First-principles data

Formula, Space group, Functional, Result
LaCu₂Sb₂O₄S₂, "I4/mmm, tetragonal", r2SCAN+rVV10, La 5d contribution to N(EF) in states per eV per La atom 0.016; La 4f contribution to N(EF) in states per eV per La atom 0.004; Cu 3d contribution to N(EF) in states per eV per Cu atom 0.57; Sb 5s contribution to N(EF) in states per eV per Sb atom 0.041; Sb 5p contribution to N(EF) in states per eV per Sb atom 0.056; O 2p contribution to N(EF) in states per eV per O atom 0.019
Pd₈BiTe₂, "C2/m, monoclinic", DFT (r2SCAN), Pd 4d contribution to N(EF) in states per eV per Pd atom 0.29; Bi 6s contribution to N(EF) in states per eV per Bi atom 0.062; Bi 6p contribution to N(EF) in states per eV per Bi atom 0.48; Te 5s contribution to N(EF) in states per eV per Te atom 0.073; Te 5p contribution to N(EF) in states per eV per Te atom 0.45
Sc₄PdGaAl₂, "R3̄m, rhombohedral", DFT (r2SCAN), Sc 3d contribution to N(EF) in states per eV per Sc atom 0.68; Pd 4d contribution to N(EF) in states per eV per Pd atom 0.40; Ga 4s contribution to N(EF) in states per eV per Ga atom 0.029; Ga 4p contribution to N(EF) in states per eV per Ga atom 0.23; Al 3p contribution to N(EF) in states per eV per Al atom 0.26
LaZn, "Pmma, orthorhombic", DFT (r2SCAN), La 5d contribution to N(EF) in states per eV per La atom 1.47; La 4f contribution to N(EF) in states per eV per La atom 0.15; Zn 3d contribution to N(EF) in states per eV per Zn atom 0.019
NbRh6Zn5, Cmmm, DFT (r2SCAN), Nb 4d contribution to N(EF) in states per eV per Nb atom 0.41; Rh 4d contribution to N(EF) in states per eV per Rh atom 0.46; Zn 3d contribution to N(EF) in states per eV per Zn atom 0.016
Gd₂CuZnAs₂O₂, "P4̄m2, tetragonal", DFT (r2SCAN), O 2p contribution to N(EF) in states per eV per O atom 0.023
Fe₂VS₄, "P1̄, triclinic", DFT (r2SCAN), Fe 3d contribution to N(EF) in states per eV per Fe atom 0.63; V 3d contribution to N(EF) in states per eV per V atom 0.92; S 3p contribution to N(EF) in states per eV per S atom 0.20
Sr₂In₇, "P3̄m1, trigonal", DFT (r2SCAN), Sr 4d contribution to N(EF) in states per eV per Sr atom 0.42; In 5s contribution to N(EF) in states per eV per In atom 0.087; In 5p contribution to N(EF) in states per eV per In atom 0.32